First-principles data

r2SCAN ΔSCF on r2SCAN+rVV10 geometries run on amorphous InGaZnO4 with 6.9 OH groups/nm², N atom (bonded to 3 H, and to Ga of the surface; donating an H bond to O) of intact adsorbed NH3, adsorbed at an areal density of 0.86/nm² (remark: not checked against measurements; one small patch, and a learned potential made the glass; the surface is metastable, as it has a lower form) finished: XPS chemical shift of N 1s vs. N bonded to 3 H in NH3(g) = -0.16 eV, initial-state component of the N 1s binding energy shift with respect to N coordinated by 3 H atoms in gaseous NH3 = 1.84 eV, final-state component ΔE_final of the N 1s shift from N bonded to 3 H in NH3 gas = -2.00 eV